Computed values

According to r2SCAN and PBEsol, GdLu3S6 in P21/m has an ε_s of 17.0.
According to DFT (r2SCAN), Na2Ho2B2TeO10 in P21/c has an ε_s of 9.5.
According to DFT (r2SCAN), CaZn2TeO6 in R3 has an ε_s of 15.6.
According to DFT (r2SCAN), Pb3Cd3(BO3)4 in P63/m has an ε_s of 31.3.
According to r2SCAN and PBEsol+U, Zn2GaCr3Se8 in R-3m has an ε_s of 15.8.
At the r2SCAN+U and HSE06 level, V2SiO4 in Fd-3m shows an ε_s of 7.8.
At the DFT (r2SCAN) level, Na3NbO4 in C2/m shows an ε_s of 13.2.
According to DFT (r2SCAN), VIrSn in F-43m has an ε_s of 44.1.